DFT results

rev-vdW-DF2 gives FeTaS4 [P-6m2] a DOS within ~0.2 eV of EF of 0.653 states/eV per atom, a spin polarization near the Fermi level of -15.24 % and a highest spin moment of any atom of 1.465 μB.
DFT-PBEsol gives AgCuPdSn [Pm] (-2.4% biaxial strain parallel to (100)) a DOS within ~0.2 eV of EF of 0.340 states/eV per atom, an E_strained − E_unstrained of 10.08 meV/atom and a half-trace of the in-plane stress tensor (compression negative) of -4.149 GPa.
DFT (LDA) predicts that Pb4C3Ge [P-4m2] (at 4 GPa) (remark: doubtful) has a DOS within ~0.2 eV of EF of 0.139 states/eV per atom.
DFT-PBEsol predicts that Ta2Nb3As5 [C2/m] (at 3 GPa) has a DOS within ~0.2 eV of EF of 0.594 states/eV per atom.
WC gives Ta2SiGe [Pmm2] (+1.5% uniaxial strain along [010], other dimensions held) a DOS within ~0.2 eV of EF of 0.361 states/eV per atom and a mean magnitude of the group velocity on the Fermi surface of 6.993 10⁵ m/s.
DFT-PBE gives AgAu2 [Immm] (-1.5% biaxial strain parallel to (001)) a DOS within ~0.2 eV of EF of 0.264 states/eV per atom and a mean magnitude of the group velocity on the Fermi surface of 12.18 10⁵ m/s.
DFT-PBE gives Cr3Fe3Sn2 [Amm2] a DOS within ~0.2 eV of EF of 0.826 states/eV per atom, a spin polarization near the Fermi level of 13.97 % and a highest spin moment of any atom of 2.030 μB.
DFT-PBEsol predicts that Os [P63/mmc] ([11-20] axis strained uniaxially by -1%) has a DOS within ~0.2 eV of EF of 0.573 states/eV per atom, a mean magnitude of the group velocity on the Fermi surface of 7.991 10⁵ m/s, an E_strained − E_unstrained of 3.044 meV/atom and a uniaxial stress σ (positive in tension) of -7.011 GPa.
DFT-PBE gives Nb3Mo3PtAl [R3] ([0001] axis strained uniaxially by -1%) a DOS within ~0.2 eV of EF of 1.198 states/eV per atom, an E_strained − E_unstrained of 0.933 meV/atom and a uniaxial stress σ (positive in tension) of -1.960 GPa.
DFT-PBEsol gives Mn3Ga [Pm] (ε_biax = +1.5% in the (001) plane, all other strains zero) a DOS within ~0.2 eV of EF of 0.947 states/eV per atom, a highest spin moment of any atom of 2.453 μB, an E_strained − E_unstrained of 5.564 meV/atom and a half-trace of the in-plane stress tensor (compression negative) of 5.459 GPa. As measured, unstrained Mn3Ga (D0_22, I4/mmm) has an ordered moment of 3.29 μB (for Mn, 2b site, total magnitude, tilted 21 deg from c-axis, neutron diffraction).
PBE+rVV10L gives 2H-Ag a DOS within ~0.2 eV of EF of 0.290 states/eV per atom and a mean magnitude of the group velocity on the Fermi surface of 13.16 10⁵ m/s.
PW91 gives Ag5CuSn2 [Pmm2] (uniaxial [010] strain of +1%, laterally clamped) a DOS within ~0.2 eV of EF of 0.287 states/eV per atom.
DFT-PBE predicts that WC [P63mc] has a DOS within ~0.2 eV of EF of 0.249 states/eV per atom, a mean magnitude of the group velocity on the Fermi surface of 3.371 10⁵ m/s, a GH of 64.99 GPa, a Young's modulus (Voigt–Reuss–Hill average) of 180.2 GPa, a stiffness matrix element C11 of 336.8 GPa and a stiffness matrix element C12 of 180.1 GPa. When WC (P-6m2) is measured, the shear modulus is 280 GPa. When WC (hexagonal, P-6m2) is measured, the Young's modulus is 720 GPa.
DFT-PBEsol predicts that SrMnCoAs2 [I-4m2] (+0.8% biaxial strain parallel to (001)) has a DOS within ~0.2 eV of EF of 0.594 states/eV per atom and a half-trace of the in-plane stress tensor (compression negative) of 0.013 GPa.
DFT-r2SCAN gives CoNi3Ge2Si2 [Pm] ([001] axis strained uniaxially by +0.5%) a DOS within ~0.2 eV of EF of 0.285 states/eV per atom.
DFT-PBE gives ε-Fe (uniaxial [11-20] strain of +3%, laterally clamped) (remark: doubtful) a DOS within ~0.2 eV of EF of 1.329 states/eV per atom, a mean magnitude of the group velocity on the Fermi surface of 3.448 10⁵ m/s, an E_strained − E_unstrained of 13.93 meV/atom and a uniaxial stress σ (positive in tension) of 14.19 GPa.